{"formula": "hydroxylated (001) face of anatase-phase TiO2 bearing 4.7 terminal OH groups per square nanometer", "case": "Xe atom (bonded to 2 F) of intact adsorbed XeF2, adsorbed at an areal density of 0.78/nm²", "xc": "r2SCAN ΔSCF on r2SCAN+rVV10 geometries", "remark": "its lab check passed, but had no case like this; the real surface's full reconstruction is left out; at best metastable, as a reacted form is lower; less sure, as electrons probably drifted into a level that the hole pulls down", "binding energy Eb of the xenon 3d5/2 level with respect to the vacuum level of the surface without adsorbates (calibrated to one measured line) [eV]": 678.02}